When In_Si in β-trisilicon tetranitride (charge -3, In relaxed off the site, like an interstitial beside a vacancy, no free-carrier scattering, averaged over directions) is calculated with r2SCAN + T-matrix and Boltzmann transport (remark: this method missed its lab check on dopants that give free carriers; the defect's scattering is probably a little low; this method makes the pure crystal's conductivity far too high; a defect's relative effect may be much too large), the defect concentration nd that lowers κL by 10% at 300 K is 1.9e+18 per cm³ and the defect concentration nd that lowers κL by 50% at 300 K is 3e+19 per cm³.
We ran PBEsol (partly with r2SCAN force constants) + T-matrix and Boltzmann transport on B_i in 3C-carborundum (charge +1, no free-carrier scattering) (remark: the same calculation in r2SCAN missed its lab check on dopants that give free carriers; the defect's scattering is probably a little low; may not be converged in the phonon mesh; from a small supercell, whose images affect the defect strongly) and found that its defect concentration nd that lowers κL by 10% at 300 K is 1e+19 per cm³ and its defect concentration nd that lowers κL by 50% at 300 K is 2e+20 per cm³.
We ran PBEsol (partly with r2SCAN force constants) + T-matrix and Boltzmann transport on Zn_C in cubic diamond (carbon) (charge -2, no free-carrier scattering) (remark: the same calculation in r2SCAN missed its lab check on dopants that give free carriers; from a small supercell, whose images affect the defect strongly) and found that its defect concentration nd that lowers κL by 10% at 300 K is 1.4e+18 per cm³ and its defect concentration nd that lowers κL by 50% at 300 K is 2.2e+19 per cm³.
We ran r2SCAN + T-matrix and Boltzmann transport on Si_B in boron nitride (BN) (F-43m) (charge +1, no free-carrier scattering) (remark: this method missed its lab check on dopants that give free carriers; the defect's scattering is probably a little low) and found that its defect concentration nd that lowers κL by 10% at 300 K is 1.1e+19 per cm³ and its defect concentration nd that lowers κL by 50% at 300 K is 2.1e+20 per cm³.